DFT results

r²SCAN gives the (11-20) facet of InMnGaF6 (space group P312) (10.9 Å film) a valence band maximum below the vacuum level of 6.0 eV.

HSE predicts that the (10-10) surface of Nb4W3Mo2 (space group P-3m1) (11.7 Å film) has a workfunction of 3.9 eV.